| compound | symmetry | system | theory | remark | result |
|---|---|---|---|---|---|
| Al2GaIn2As5 | No. 119 | - | GGA-PBEsol | - | calculated minimum direct band gap 0.483 eV |
| CuBiSeO | No. 129 | biaxially strained by +1.5% in the (001) plane | LDA | doubtful: the gap is so narrow that the bands may be crossed or inverted | calculated minimum direct band gap 0.132 eV |
| WTaS3Te | No. 156 | - | rev-vdW-DF2 | - | V/N 20.5 Å3/atom |
| IrNiSb | P4/nmm | - | PET-OMat-S (machine-learned potential) | - | minimum optical phonon frequency ω_min at the Γ point (imaginary modes negative) 46.20 cm⁻¹ |